the elementary step RhCl(CO)* → RhCl* + CO* on RhAl(110) with mixed Al/Rh termination was studied in harmonic transition-state theory on r²SCAN+rVV10//rev-vdW-DF2 (remark: the same calculation in rev-vdW-DF2 missed its lab check on barriers), where its log10 of the forward rate constant in s⁻¹ at 200 °C equals 4.2, its log10 of the forward rate constant in s⁻¹ at 300 °C equals 5.7, its log10 of the forward rate constant in s⁻¹ at 400 °C equals 6.8 and its log10 of the reverse rate constant in s⁻¹ at 300 °C, per site at unit coverages equals 10.0. Mo(NH₃)Cl₅* dissociation to MoCl₅* + NH₃* on β-Mo₂N(001) (Mo/N termination) was studied in harmonic transition-state theory on r²SCAN+rVV10//rev-vdW-DF2 (remark: the same calculation in rev-vdW-DF2 missed its lab check on barriers; may include the slab's own magnetism; only an estimate, as no saddle converged), where its log10 of the forward rate constant in s⁻¹ at 200 °C equals 5.0, its log10 of the forward rate constant in s⁻¹ at 300 °C equals 6.4 and its log10 of the forward rate constant in s⁻¹ at 400 °C equals 7.4. Within harmonic transition-state theory on rev-vdW-DF2, the dissociation of adsorbed CH₂CH(CH₂)O into adsorbed CH₂CHCH₂ and O on Ir(211) (remark: this method missed its lab check on barriers) is found to have a log10 of the forward rate constant in s⁻¹ at 200 °C of 6.2, a log10 of the forward rate constant in s⁻¹ at 300 °C of 7.5, a log10 of the forward rate constant in s⁻¹ at 400 °C of 8.4 and a log10 of the reverse rate constant in s⁻¹ at 300 °C, per site at unit coverages of -6.7. Within harmonic transition-state theory on rev-vdW-DF2, Ni(CO)₂(ads) → Ni(CO)(ads) + CO(ads) on δ-Ni₂Si(100) with Ni termination, axes b < a < c (remark: this method missed its lab check on barriers) is found to have a log10 of the forward rate constant in s⁻¹ at 200 °C of 11.5, a log10 of the forward rate constant in s⁻¹ at 300 °C of 11.8, a log10 of the forward rate constant in s⁻¹ at 400 °C of 12.0 and a log10 of the reverse rate constant in s⁻¹ at 300 °C, per site at unit coverages of 8.4.